Simulation summary

We ran LAK on an Ar(i)^{0} center in ZrRh5Si (space group P4/mmm, tetragonal) (vs. pure elements, 28 atoms/cell) (remark: doubtful: it includes the strain energy of another functional's geometry) and found that its formation energy is 8.01 eV. We ran DFT (r2SCAN) on an Y(In)^{0} center (site 3 of 3) in Y3Sc2In3N8 (space group Cm, monoclinic) (vs. pure elements, 32 atoms/cell) and found that its formation energy is -3.92 eV. When a V(C)^{0} center (next to 1 Mo and 3 Si) in W2MoSiC4 (space group P3m1, trigonal) (vs. pure elements, 32 atoms/cell) is calculated with MACE-MPA-0 (machine-learned potential), the formation energy is 1.25 eV. We ran hybrid DFT (HSE06) on an Ag(i)^{0} center in CaPd2Ag4 (space group I4/mmm, tetragonal) (vs. pure elements, 28 atoms/cell) (remark: doubtful: it includes the strain energy of another functional's geometry) and found that its formation energy is 2.84 eV.